Computed values

rhombohedral AgCrS2 [R3m] was studied in r2SCAN, where its calculated lowest direct bandgap equals 1.75 eV.
Within r2SCAN+rVV10, the (101) face of tetragonal CuBe2GaTe4 [I-42m] is found to have a specific surface energy of 0.66 J m-2.